Computed values

Q: What does rev-vdW-DF2 give for CH_ad on the RhAl(110) facet terminated by both Al and Rh and already bearing Al(CH3) at a surface density of 5.9 nm⁻² (cell cross-section 1.01 nm^2) (remark: this method missed its lab check on clean surfaces; an adsorbed state may be short-lived)?
A: The formation energy ΔE_f with respect to gaseous CH4 and H2 is 2.54 eV and the coverage-induced change in adsorption energy from the clean surface (positive if weaker) is 0.78 eV.

Task: estimate the optB88-vdW//rev-vdW-DF2 result for CH2 adsorbed on Rh(111) already carrying 11.9 F adatoms per square nanometre (cell cross-section 1.01 nm^2) (remark: the same calculation in rev-vdW-DF2 missed its lab check on clean surfaces).
Answer: formation energy ΔE_f with respect to gaseous CH4 and H2 1.08 eV and coverage-induced change in adsorption energy from the clean surface (positive if weaker) 0.33 eV

Task: estimate the HSE06 result for missing O atom near the interface of an Al2O3 film on Si(001) (2.3 Å into the amorphous Al2O3 from interface 2, the lower (001) face of Si against Al2O3, at a site bonded to 3 Al, Fermi level at the VBM of Si, against O2 molecules) (remark: one site in one model; not checked against measurements).
Answer: defect formation energy in charge state 0 6.28 eV

Q: What does HISS give for the oxygen vacancy (V_O) close to the interface of gallium-terminated GaAs(001) with HfO2 (4.4 Å into the amorphous HfO2 from interface 2, the lower cation-terminated (001) face of GaAs against HfO2, at a site bonded to 3 Hf, Fermi level at the VBM of GaAs, against O2 molecules) (remark: one site in one model; a lower structure may be missing; not checked against measurements)?
A: The defect formation energy in charge state +2 is 3.09 eV.

Task: estimate the r2SCAN+rVV10//rev-vdW-DF2 result for CHCHCCHCCH* on Ir(100) (remark: the same calculation in rev-vdW-DF2 missed its lab check).
Answer: formation energy ΔE_f with respect to gaseous CH4 and H2 4.89 eV

Task: estimate the optB88-vdW//rev-vdW-DF2 result for HfH(cyclo[CCHCHCHCH])(NH)Cl adsorbed on Hf/N-terminated HfN(100) (remark: the same calculation in rev-vdW-DF2 missed its lab check).
Answer: formation energy with Hf(s), CH4(g), HCl(g), NH3(g) and H2(g) as reference species -0.96 eV

Q: What does HISS give for interstitial H in amorphous In-Mg-Zn oxide (In:Mg:Zn = 3:1:2) (mean over sites, Fermi level at the conduction band minimum, against ½H2) (remark: a learned potential made the glass; not checked against measurements; some of its traps are shallow in r2SCAN, and may ionise in a larger cell)?
A: The formation energy in charge state -1 is 0.33 eV.

Q: What does HISS give for an extra oxygen atom in an interstitial position near the boundary between HfO2 (amorphous) and MoS2 (monolayer) (0.1 Å into the monolayer MoS2 from interface 1, bonded to 1 S at charge 0, bonded to 1 H + 1 Hf at charge -2, Fermi level at the VBM of monolayer MoS2, against O2 molecules) (remark: one site in one model; not checked against measurements)?
A: The defect formation energy in charge state 0 is -0.65 eV.